NaLi5B2N4 [Cmmm] by derived from the RPA on formation and cohesion (on PBEsol's orbitals) => ΔE_f per N atom (RPA) -2.51 eV
chalcopyrite MgSiN2 by derived from the RPA on formation and cohesion (on PBEsol's orbitals) => ΔE_f per N atom (RPA) -2.49 eV
WC-type MoN by derived from the RPA on formation and cohesion (on PBEsol's orbitals) => ΔE_f per N atom (RPA) -0.56 eV
tetragonal La3V2N6 [#139] by derived from the RPA on formation and cohesion (on PBEsol's orbitals) => ΔE_f per N atom (RPA) -2.35 eV
BeSiN2 [P41212] by derived from the RPA on formation and cohesion (on PBEsol's orbitals) => ΔE_f per N atom (RPA) -2.57 eV